crystal	symmetry	system	functional	remark	result
monoclinic (P21/c) HfO2 with Y on 6.25% of the cation sites and compensating vacancies on 1.56% of the O sites	-	clamped to the polar phase's (111) plane at +3% biaxial strain, in its own lowest orientation, one quasi-random Hf30Y2O63 cell	r²SCAN+rVV10	not checked against measurements	shortest edge of the pseudocubic cell 4.982 Å; middle edge of the pseudocubic cell 5.145 Å; longest edge of the pseudocubic cell 5.331 Å
IrO2	P42/mnm	H trapped at a vacancy of O, H next to 3 Ir and 1 O	r²SCAN+rVV10 on rescaled r²SCAN geometries	not checked against measurements	binding energy of interstitial H to the vacancy (positive if they attract, without zero-point energy) 0.83 eV; binding energy of interstitial H to the vacancy (positive if they attract, with zero-point energy from r2SCAN) 0.99 eV
a free-standing (110) film of 8 cation layers cut from monoclinic (P21/c) ZrO2	-	with 3 × (O replaced by 2 F) on each face per 39 Å² cell	r²SCAN+rVV10	not checked against measurements	surface energy (mean of both faces, relative to the crystal and free HF and H2O at 0 K) -0.77 J/m2; energy relative to the bulk monoclinic (P21/c) phase and free HF and H2O at 0 K -232.6 meV per cation; energy change from the bare film (per O replaced by 2 F, taking up HF and giving off H2O, negative if favorable) -1.993 eV; magnitude of the difference between its faces' vacuum levels 0.00 eV; change in ionisation energy from the bare film (from the bulk band edge, mean of both faces) 3.64 eV
S–K pair (neutral atoms, isolated)	-	spin-polarized (unrestricted), lowest state found	scalar-relativistic r²SCAN	-	expectation value of S² (0.15 Å apart) 3.75; expectation value of S² (0.2 Å apart) 3.75; expectation value of S² (0.25 Å apart) 3.75; expectation value of S² (0.3 Å apart) 3.75; expectation value of S² (0.35 Å apart) 0.75; expectation value of S² (0.4 Å apart) 0.75